First-principles data

Crystal & Space group & Theory & Result \\
\hline
Bi2V3(PO4)6 & P1, No. 1 & r2SCAN+U & nearest-neighbour bond length d(P–O) 1.50 Å; nearest-neighbour bond length d(V–O) 1.82 Å; nearest-neighbour bond length d(Bi–O) 2.14 Å \\
BaCrOsO6 & P312, No. 149 & r2SCAN meta-GGA & nearest-neighbour bond length d(Os–O) 1.90 Å; nearest-neighbour bond length d(Cr–O) 1.93 Å; nearest-neighbour bond length d(Ba–O) 2.69 Å \\
CeUPu2N4 & P2/m, No. 10 & r2SCAN meta-GGA & nearest-neighbour bond length d(U–N) 2.34 Å; nearest-neighbour bond length d(Ce–N) 2.48 Å; nearest-neighbour bond length d(Pu–N) 2.48 Å \\
Y3RhAu & P21/c & r2SCAN meta-GGA & nearest-neighbour bond length d(Y–Rh) 2.75 Å; nearest-neighbour bond length d(Y–Au) 2.90 Å \\
BiSe2 & C2/m, No. 12 & r2SCAN+rVV10 & Se–Se nearest-neighbor distance 2.33 Å; nearest-neighbour bond length d(Bi–Se) 2.88 Å \\
Rh4Ir3Cu & C2/m & r2SCAN meta-GGA & nearest-neighbour bond length d(Rh–Cu) 2.64 Å; Ir–Ir nearest-neighbor distance 2.66 Å \\
ZrVI6 & P-31m, No. 162 & r2SCAN+U+rVV10 & nearest-neighbour bond length d(V–I) 2.84 Å; nearest-neighbour bond length d(Zr–I) 2.86 Å \\
AlC3NH8Cl2 & P-1 & r2SCAN+rVV10 & nearest-neighbour bond length d(H–C) 1.09 Å; nearest-neighbour bond length d(N–C) 1.49 Å; nearest-neighbour bond length d(N–Al) 1.93 Å; nearest-neighbour bond length d(Al–Cl) 2.12 Å \\
ScZrTi & Cmcm & r2SCAN meta-GGA & Ti–Ti nearest-neighbor distance 2.60 Å; nearest-neighbour bond length d(Zr–Ti) 3.03 Å; nearest-neighbour bond length d(Sc–Ti) 3.04 Å \\
Fe4Pt5Ag & P4/mmm, No. 123 & r2SCAN meta-GGA & nearest-neighbour bond length d(Fe–Pt) 2.63 Å; Ag–Ag nearest-neighbor distance 2.75 Å \\
BaCu2GeSe4 & I222, No. 23 & r2SCAN+rVV10 & nearest-neighbour bond length d(Cu–Se) 2.30 Å; nearest-neighbour bond length d(Ge–Se) 2.37 Å; nearest-neighbour bond length d(Ba–Se) 3.35 Å \\
YScGaAl & F-43m & r2SCAN meta-GGA & nearest-neighbour bond length d(Sc–Ga) 3.01 Å; nearest-neighbour bond length d(Y–Al) 3.01 Å; nearest-neighbour bond length d(Y–Ga) 3.01 Å \\
CsMgFe2Cl8 & P-1 & r2SCAN+U+rVV10 & nearest-neighbour bond length d(Fe–Cl) 2.17 Å; nearest-neighbour bond length d(Mg–Cl) 2.42 Å; nearest-neighbour bond length d(Cs–Cl) 3.40 Å \\
C14 Laves phase KAu2 & P63/mmc & r2SCAN meta-GGA & Au–Au nearest-neighbor distance 2.82 Å; nearest-neighbour bond length d(K–Au) 3.32 Å \\
Sr2CaNbO6 & C2/m & r2SCAN meta-GGA & nearest-neighbour bond length d(Nb–O) 1.99 Å; nearest-neighbour bond length d(Ca–O) 2.28 Å; nearest-neighbour bond length d(Sr–O) 2.49 Å \\
SrTiF5 & C2/c, No. 15 & r2SCAN+U & nearest-neighbour bond length d(Ti–F) 1.90 Å; nearest-neighbour bond length d(Sr–F) 2.44 Å \\
Rh2GeSb & Pmn21 & r2SCAN meta-GGA & nearest-neighbour bond length d(Rh–Ge) 2.48 Å; nearest-neighbour bond length d(Rh–Sb) 2.57 Å \\
BaAc2Mn2O7 & I4/mmm, No. 139 & r2SCAN+U & nearest-neighbour bond length d(Mn–O) 1.99 Å; nearest-neighbour bond length d(Ac–O) 2.53 Å; nearest-neighbour bond length d(Ba–O) 2.81 Å \\
NaGdTiO4 & P4/nmm, No. 129 & r2SCAN meta-GGA & nearest-neighbour bond length d(Ti–O) 1.75 Å; nearest-neighbour bond length d(Gd–O) 2.22 Å; nearest-neighbour bond length d(Na–O) 2.29 Å \\
Ti6Au2ON & Fm-3m & r2SCAN meta-GGA & nearest-neighbour bond length d(Ti–N) 2.04 Å; nearest-neighbour bond length d(Ti–O) 2.08 Å; nearest-neighbour bond length d(Ti–Au) 2.91 Å \\
Rb3Pa2NpTe6 & C2/m, No. 12 & r2SCAN+rVV10 & nearest-neighbour bond length d(Pa–Te) 3.14 Å; nearest-neighbour bond length d(Np–Te) 3.17 Å; nearest-neighbour bond length d(Rb–Te) 3.59 Å \\
SrCa2Ti2O7 & P42/mnm & r2SCAN meta-GGA & nearest-neighbour bond length d(Ti–O) 1.91 Å; nearest-neighbour bond length d(Ca–O) 2.26 Å; nearest-neighbour bond length d(Sr–O) 2.58 Å \\
NbRhPt4 & Cmmm, No. 65 & r2SCAN meta-GGA & nearest-neighbour bond length d(Nb–Pt) 2.71 Å; nearest-neighbour bond length d(Rh–Pt) 2.73 Å \\
NaC2O2 & P2_1/c, No. 14 & r2SCAN meta-GGA & nearest-neighbour bond length d(C–O) 1.25 Å; nearest-neighbour bond length d(Na–O) 2.32 Å \\
ordered Hf0.5Ti0.5B2 & Immm, No. 71 & r2SCAN meta-GGA & B–B nearest-neighbor distance 1.78 Å; nearest-neighbour bond length d(Hf–B) 2.44 Å; nearest-neighbour bond length d(Ti–B) 2.44 Å \\
Pt(NH3)4Cl2·4NH3 & P2_1/c, No. 14 & r2SCAN+rVV10 & nearest-neighbour bond length d(N–H) 1.02 Å; nearest-neighbour bond length d(Pt–N) 2.05 Å; nearest-neighbour bond length d(H–Cl) 2.29 Å \\
Cs3Sr2PbBr9 & P-3m1, No. 164 & r2SCAN+rVV10 & nearest-neighbour bond length d(Pb–Br) 2.95 Å; nearest-neighbour bond length d(Sr–Br) 2.95 Å; nearest-neighbour bond length d(Cs–Br) 4.13 Å \\
Ag8AuZn2 & C2/m & r2SCAN meta-GGA & Ag–Ag nearest-neighbor distance 2.83 Å; nearest-neighbour bond length d(Ag–Zn) 2.84 Å; nearest-neighbour bond length d(Au–Zn) 2.85 Å \\
Sr6In2Ga & Fmmm & r2SCAN meta-GGA & nearest-neighbour bond length d(Sr–Ga) 3.40 Å; nearest-neighbour bond length d(Sr–In) 3.46 Å \\
SrAgSi3 & I4mm, No. 107 & r2SCAN meta-GGA & Si–Si nearest-neighbor distance 2.51 Å; nearest-neighbour bond length d(Ag–Si) 2.56 Å; nearest-neighbour bond length d(Sr–Si) 3.32 Å \\
La3Zn2As6 & C2/m, No. 12 & r2SCAN meta-GGA & nearest-neighbour bond length d(Zn–As) 2.46 Å; As–As nearest-neighbor distance 2.87 Å; nearest-neighbour bond length d(La–As) 3.08 Å \\
CoMoSeO6 & P21212 & r2SCAN+U+rVV10 & nearest-neighbour bond length d(Mo–O) 1.70 Å; nearest-neighbour bond length d(Se–O) 1.73 Å; nearest-neighbour bond length d(Co–O) 2.07 Å \\